Simulation summary

CaZrAs (space group I4/mmm, No. 139) / r2SCAN / dip position in the reflection spectrum: 470 nm / R at the reflectance dip: 28 %
NdCuSb2 (space group P4/nmm) / r2SCAN / dip position in the reflection spectrum: 490 nm / R at the reflectance dip: 45 %
RbPtPb (space group C2/m) / r2SCAN / dip position in the reflection spectrum: 560 nm / R at the reflectance dip: 42 %
BaCu4Al2 (space group I4/mcm, No. 140) / r2SCAN / dip position in the reflection spectrum: 420 nm / R at the reflectance dip: 45 %
Sc4RuRh2Sn (space group R-3m, No. 166) / r2SCAN / dip position in the reflection spectrum: 550 nm / R at the reflectance dip: 36 %
SrCaAl2Si2 (space group P-3m1) / r2SCAN / dip position in the reflection spectrum: 740 nm / R at the reflectance dip: 21 %
Sr2RhCuZn6 (space group Fm-3m, No. 225) / r2SCAN / dip position in the reflection spectrum: 570 nm / R at the reflectance dip: 42 %
CuPdRhSe4 (space group Imma) / r2SCAN / dip position in the reflection spectrum: 650 nm / R at the reflectance dip: 46 %
YCo2Sb2 (space group P4/nmm, No. 129) / r2SCAN / dip position in the reflection spectrum: 500 nm / R at the reflectance dip: 38 %
Sr2Zn3Ga5 (space group P-4m2, No. 115) / r2SCAN / dip position in the reflection spectrum: 440 nm / R at the reflectance dip: 56 %
SrMgPt2Zn2 (space group P-3m1, No. 164) / r2SCAN / dip position in the reflection spectrum: 620 nm / R at the reflectance dip: 56 %
BaAu3Ga (space group P4/nmm, No. 129) / r2SCAN / dip position in the reflection spectrum: 580 nm / R at the reflectance dip: 42 %
LaCu12Be (space group Fm-3c, No. 226) / r2SCAN / dip position in the reflection spectrum: 420 nm / R at the reflectance dip: 57 %
HfZrIrPd (space group F-43m, No. 216) / r2SCAN / dip position in the reflection spectrum: 440 nm / R at the reflectance dip: 26 %
SrAu4Sn (space group F-43m, No. 216) / r2SCAN / dip position in the reflection spectrum: 700 nm / R at the reflectance dip: 45 %
Fe3Cu (space group Cmmm, No. 65) / r2SCAN / dip position in the reflection spectrum: 390 nm / R at the reflectance dip: 47 %
TiTaNi6 (space group P-6m2, No. 187) / r2SCAN / dip position in the reflection spectrum: 700 nm / R at the reflectance dip: 58 %
Ca2Pd7InP3 (space group I-4m2, No. 119) / r2SCAN / dip position in the reflection spectrum: 480 nm / R at the reflectance dip: 46 %
Y2Pt4GeSi3 (space group P-4m2) / r2SCAN / dip position in the reflection spectrum: 480 nm / R at the reflectance dip: 35 %
V5Mo4Ru (space group P4/mmm) / r2SCAN / dip position in the reflection spectrum: 420 nm / R at the reflectance dip: 57 %
Sc3Zr3RhTe2 (space group P-62m, No. 189) / r2SCAN / dip position in the reflection spectrum: 400 nm / R at the reflectance dip: 43 %
Y5MgSe6 (space group C2/m, No. 12) / r2SCAN / dip position in the reflection spectrum: 410 nm / R at the reflectance dip: 6 %
Y5Ru2Rh (space group I4/mcm, No. 140) / r2SCAN / dip position in the reflection spectrum: 550 nm / R at the reflectance dip: 53 %
Y2CrGaC (space group P4/mmm, No. 123) / r2SCAN / dip position in the reflection spectrum: 420 nm / R at the reflectance dip: 45 %